bare Mo(110) surface, reaction Mo(NtBu)2(NMe2)2 → Mo(NtBu)(NMe2)2* + NtBu* (Mo(NtBu)2(NMe2)2 = bis(tert-butylimido)bis(dimethylamido)molybdenum) at a full inhibitor layer of pyridine (bound by pyridine → C5H4N* + ½ H2; 4.6 per nm²), 1.54 nm² cell, gas at 10 Pa by transition-state theory on optB88-vdW//r2SCAN+rVV10 (remark: not checked against measurements; from a constrained structure, not a true saddle; the final products' energy is unknown; the inhibitors move aside, over an unknown barrier; with estimated vibrations) -> log10(r<sub>net</sub> / s⁻¹) per site at 150 °C, competing reactions neglected -100.2, log10(r<sub>net</sub> / s⁻¹) per site at 250 °C, competing reactions neglected -82.3, log10(r<sub>net</sub> / s⁻¹) per site at 350 °C, competing reactions neglected -70.1
isolated slab with 3 metal-atom layers built from bulk P42/nmc HfO<sub>2</sub> in the (101) orientation, indexed on a 3.6 × 3.6 × 5.2 Å cell, in-plane lattice relaxed, with areas as cut, bare by r2SCAN+rVV10 (remark: not checked against measurements; the film left that phase as it relaxed, and what it became depends on the search) -> mean effective coordination number CN_eff for cation plane 1 from the top surface and its counterpart from the bottom surface 6.9, mean effective coordination number CN_eff for cation plane 2 from the top surface and its counterpart from the bottom surface 7.9